Simulation summary

When Cu4LaCa2Si4 (space group No. 71) is calculated with r²SCAN, the lattice constant a is 4.139 angstrom, the b-axis lattice constant is 4.211 angstrom and the c lattice constant is 23.42 angstrom. When Ga2VO4 (space group No. 74) is calculated with r²SCAN, the lattice constant a is 5.732 angstrom, the b-axis lattice constant is 6.034 angstrom and the c lattice constant is 8.427 angstrom. We ran GGA-PBEsol on CdHg3Se3Te (space group R3m) and found that its lattice constant a is 8.802 angstrom, its c lattice constant is 10.80 angstrom, its calculated density is 7.414 g/cc, its avg. NN distance r_NN is 2.672 angstrom and its mean separation ⟨d⟩ between mercury and its 4 closest neighbors is 2.702 angstrom. We ran r²SCAN on a substitutional Hg impurity at the Ga site (Hg_Ga) (site 3 of 3) in Ga6Cu6Y (space group No. 12) (1 in 12) and found that its lattice constant a is 9.943 angstrom, its b-axis lattice constant is 8.698 angstrom, its c lattice constant is 5.094 angstrom, its ⟨d⟩ from the doped site to its 6 NNs is 2.647 angstrom and its atomic volume change ΔΩ/Ω_0 is 1.877 %. When Ni2Pt3CoFe2 (space group No. 47) is calculated with r²SCAN, the lattice constant a is 3.618 angstrom, the b-axis lattice constant is 3.801 angstrom and the c lattice constant is 7.514 angstrom. We ran r²SCAN on MoAl5 (space group C2/c) and found that its lattice constant a is 8.492 angstrom, its b-axis lattice constant is 4.901 angstrom and its c lattice constant is 9.184 angstrom. We ran r²SCAN on a substitutional Zr impurity at the Hf site (Zr_Hf) in TaTiHf2N (space group No. 123) (1 in 12) and found that its lattice constant a is 4.483 angstrom, its c lattice constant is 4.104 angstrom, its ⟨d⟩ from the doped site to its 2 NNs is 2.263 angstrom and its atomic volume change ΔΩ/Ω_0 is 0.192 %. We ran r²SCAN on Pd3ScCa2As4 (space group No. 115) and found that its lattice constant a is 4.266 angstrom and its c lattice constant is 10.96 angstrom. When a substitutional In impurity at the Mg site (In_Mg) in Bi2MgBa2 (space group No. 15) (1 in 6) is calculated with r²SCAN, the lattice constant a is 10.44 angstrom, the b-axis lattice constant is 14.64 angstrom, the c lattice constant is 7.241 angstrom, the ⟨d⟩ from the doped site to its 4 NNs is 3.043 angstrom and the atomic volume change ΔΩ/Ω_0 is 0.594 %. When Hf6Fe5Ni (space group C2/m) is calculated with r²SCAN, the lattice constant a is 7.654 angstrom, the b-axis lattice constant is 13.30 angstrom and the c lattice constant is 4.431 angstrom. When NbGaF6 (space group Fm-3m) is calculated with GGA-PBEsol, the lattice constant a is 8.974 angstrom, the calculated density is 2.542 g/cc, the avg. NN distance r_NN is 1.990 angstrom and the shortest interatomic distance is 1.905 angstrom. When a substitutional Cu impurity at the Ir site (Cu_Ir) (site 3 of 3) in NiIr4Ca2P3 (space group No. 115) (1 in 12) is calculated with r²SCAN, the lattice constant a is 4.025 angstrom, the c lattice constant is 9.739 angstrom, the ⟨d⟩ from the doped site to its 5 NNs is 2.332 angstrom and the atomic volume change ΔΩ/Ω_0 is -0.923 %.